1. molybdenum (110) surface with an ordered (2×1) oxygen adlayer in three-fold hollows at half-monolayer coverage, reaction MoCl5 → MoCl4* + Cl*, surface cell area 1.12 nm², p = 10 Pa: transition-state theory on rev-vdW-DF2//r2SCAN+rVV10 (remark: this method missed its lab check on sticking probabilities; a higher saddle may lie on the way; an upper limit; no saddle was found) log10 of the reactive sticking probability at 250 °C 0.0
2. bare C54 TiSi$_2$(001) surface, reaction Hf(MeCp)2Me2 → C14H19Hf* + H* (by C-H scission; Hf(MeCp)2Me2 = dimethylbis(methylcyclopentadienyl)hafnium), surface cell area 1.57 nm², p = 10 Pa: transition-state theory on r2SCAN+rVV10 (remark: this method missed its lab check on sticking probabilities; the slab has a lower form) log10 of the reactive sticking probability at 250 °C 0.0
3. TiN (100), bare, reaction Ru(EtCp)2 → C14H17Ru* + H* (by C-H scission, on the surface's metal atoms; Ru(EtCp)2 = bis(ethylcyclopentadienyl)ruthenium) at a full inhibitor layer of 1-octanethiol (bound by OctSH → C8H17S* + ½ H2; 5.6 per nm²), surface cell area 1.78 nm², p = 10 Pa: transition-state theory on optB88-vdW//r2SCAN+rVV10 (remark: not checked against measurements; from a constrained structure, not a true saddle; with estimated vibrations) log10 of the reactive sticking probability at 250 °C -66.9
4. amorphous SiO$_2$ with 4.1 OH/nm², reaction O-H* + Mn(iPr-amd)2 → O-Mn(iPr-amd)* + HiPr-amd (Mn(iPr-amd)2 = bis(N,N'-diisopropylacetamidinato)manganese), surface cell area 1.45 nm², p = 10 Pa: transition-state theory on r2SCAN+rVV10 (remark: this method missed its lab check on sticking probabilities; an upper limit; no saddle was found; one patch of a glass that a learned potential made; the slab has a lower form) log10 of the reactive sticking probability at 250 °C 0.0
5. ($\bar{1}$11) facet of monoclinic HfO$_2$ bearing 2.3 terminal and 2.3 bridging hydroxyl (OH) groups per square nanometer, reaction [C4H9S]* + MoO2Cl2 → Cl* + [C4H9S]MoO2Cl at a full inhibitor layer of butanethiol (bound by BuSH + OH* → C4H9S* + H2O; 3.8 per nm²), surface cell area 1.31 nm², p = 10 Pa: transition-state theory on HSE06-D3(BJ)//r2SCAN+rVV10 (remark: not checked against measurements; a higher saddle may lie on the way; no saddle was found; the products lie above the transition state; with estimated vibrations) log10 of the reactive sticking probability at 400 °C -1.8
6. bare cubic TaN(100), distorted, reaction Hf(NO3)4 → HfN2O7* + NO2* + NO3* (in which further bonds part too), 1.54 nm² cell, gas at 10 Pa: transition-state theory on optB88-vdW//r2SCAN+rVV10 (remark: r2SCAN+rVV10 missed its lab check on sticking probabilities; a lower, reacted state exists; a structure isn't fully relaxed; an upper limit; its electronic state is in doubt; no saddle was found; the ideal slab's distortion is peculiar to this cell) log10 of the reactive sticking probability at 250 °C 0.0
7. native cobalt oxide, modelled as wurtzite CoO(0001) with 5.7 bridging OH/nm², reaction OH* + EtOH → OEt* + H2O (EtOH = ethanol), surface cell area 1.40 nm², p = 10 Pa: transition-state theory on HSE06-D3(BJ)//r2SCAN+rVV10 (remark: r2SCAN+rVV10 missed its lab check on sticking probabilities; an upper limit; no saddle was found) log10 of the reactive sticking probability at 250 °C 0.0
8. model Ru native oxide: disordered RuO$_2$ overlayer on Ru(0001), 3.8 OH per nm², reaction [C4H9S]* + Ru(EtCp)2 → EtCp* + [C4H9S]Ru(EtCp) (Ru(EtCp)2 = bis(ethylcyclopentadienyl)ruthenium) at a full inhibitor layer of butanethiol (bound by BuSH + OH* → C4H9S* + H2O; 3.8 per nm²), surface cell area 1.57 nm², p = 10 Pa: transition-state theory on optB88-vdW//r2SCAN+rVV10 (remark: not checked against measurements; its electronic state is in doubt; no saddle was found; one patch of a glass that a learned potential made; the products lie above the transition state; with estimated vibrations) log10 of the reactive sticking probability at 250 °C -31.4
9. (0001)-oriented hexagonal La$_2$O$_3$ with a hydroxyl-terminated surface carrying 10.0 OH sites per nm², reaction O-H* + MoCl5 → O-MoCl4* + HCl at a full inhibitor layer of aniline (bound by aniline + OH* → C6H6N* + H2O; 3.3 per nm²), less one molecule per cell,, surface cell area 1.20 nm², p = 10 Pa: transition-state theory on rev-vdW-DF2//r2SCAN+rVV10 (remark: not checked against measurements; from a constrained structure, not a true saddle; the slab has a lower form; the surface has many forms, and lower ones may exist; the true top may be higher; with estimated vibrations) log10 of the reactive sticking probability at 400 °C 0.0
10. bare Ru(0001), reaction MoOCl4 → MoOCl3* + Cl*, 1.01 nm² cell, gas at 10 Pa: transition-state theory on rev-vdW-DF2//r2SCAN+rVV10 (remark: this method missed its lab check on sticking probabilities; a lower, reacted state exists; an upper limit; no saddle was found) log10 of the reactive sticking probability at 250 °C 0.0
11. clean (0001) facet of Co, reaction Mo(PhEt)2 → Mo(PhEt)* + PhEt* (Mo(PhEt)2 = bis(ethylbenzene)molybdenum), surface cell area 1.47 nm², p = 10 Pa: transition-state theory on rev-vdW-DF2//r2SCAN+rVV10 (remark: this method missed its lab check on sticking probabilities; a structure isn't fully relaxed; from a constrained structure, not a true saddle; with estimated vibrations) log10 of the reactive sticking probability at 250 °C 0.0
12. clean (110) facet of W, reaction MoCl5 → MoCl4* + Cl* at a full inhibitor layer of (3-aminopropyl)triethoxysilane (bound by APTES → SiC7H18NO2* + C2H5O*; 1.3 per nm²), surface cell area 1.48 nm², p = 10 Pa: transition-state theory on rev-vdW-DF2//r2SCAN+rVV10 (remark: not checked against measurements; from a constrained structure, not a true saddle; the reference layer relaxed to a lower form; with estimated vibrations) log10 of the reactive sticking probability at 400 °C 0.0